DFT results

Compound  Space group  measured  Theory  Remark  Heat of formation [eV per atom]
Pd$_2$AuGe  Fm-3m  -  r²SCAN  doubtful: it includes the strain energy of another functional's geometry  -0.18
1T-PtTe$_2$  -  formation enthalpy = -14 kcal/mol (298 K)  PBE+D3(BJ)  -  -0.40